First-principles data

one-shot HSE06 on r2SCAN+rVV10 orbitals and geometries run on freestanding (100)-oriented HfO2 thin film 6 cation layers thick, cut from the ferroelectric orthorhombic Pca2_1 phase, polar axis c, 1×2 cell, bare, doped with 1 Ta for Hf and 1 N for O per 51 Å² cell, dopants in the middle layers (remark: not checked against measurements; the doped film is only metastable) finished: solution energy (taking up monoclinic TaON and giving off monoclinic HfO2) = 0.492 eV per Ta